First-principles data

According to hybrid DFT (HSE06), monoclinic BaLa3Y2ScHfO12 [P21, #4] has a theoretical band gap of 6.01 eV.